Hf3ZrFe8 [R3m] / HSE06 / density of electronic states g(E) within roughly 0.4 eV on either side of the Fermi level 0.313 states/eV per atom / spin polarization P close to the Fermi level 39.77 % / highest spin moment of any atom 2.872 μB
rhombohedral Ta4MoTe10 [R3m] / N12 / density of electronic states g(E) within roughly 0.4 eV on either side of the Fermi level 0.595 states/eV per atom
orthorhombic Sc3Hf2TaIr6 [Cmmm] / r2SCAN+SOC / density of electronic states g(E) within roughly 0.4 eV on either side of the Fermi level 0.599 states/eV per atom
orthorhombic TaReTe4 [Amm2] / rev-vdW-DF2 / density of electronic states g(E) within roughly 0.4 eV on either side of the Fermi level 0.702 states/eV per atom / ΔE vs. Pmmn order 118.8 meV per atom
trigonal MoSn3S4Se4 [P3m1] / SCAN+rVV10 / density of electronic states g(E) within roughly 0.4 eV on either side of the Fermi level 0.329 states/eV per atom
BaFePdP2 [F222] / BLYP / density of electronic states g(E) within roughly 0.4 eV on either side of the Fermi level 0.576 states/eV per atom / highest spin moment of any atom 1.943 μB
orthorhombic Sn2Cd6Se6TeS [Imm2] / optPBE-vdW / density of electronic states g(E) within roughly 0.4 eV on either side of the Fermi level 0.156 states/eV per atom
trigonal Hf6C2B [P-31c] / MS0 / density of electronic states g(E) within roughly 0.4 eV on either side of the Fermi level 0.700 states/eV per atom
tetragonal MgScTi4Ni6 [I4/mmm] / revTPSS / density of electronic states g(E) within roughly 0.4 eV on either side of the Fermi level 1.015 states/eV per atom
monoclinic ScBi3Ru2O9 [C2/m], at p = 15 GPa / HSE06 / density of electronic states g(E) within roughly 0.4 eV on either side of the Fermi level 0.077 states/eV per atom / spin polarization P close to the Fermi level -68.34 % / highest spin moment of any atom 0.693 μB
rhombohedral Ba2CoB2O6 [R-3m] / SOGGA / density of electronic states g(E) within roughly 0.4 eV on either side of the Fermi level 0.335 states/eV per atom / spin polarization P close to the Fermi level -99.86 % / highest spin moment of any atom 2.574 μB
La2Co2PbGe3Si2 [Ima2] / r2SCAN / density of electronic states g(E) within roughly 0.4 eV on either side of the Fermi level 0.363 states/eV per atom / ΔE vs. C2 order -5.389 meV per atom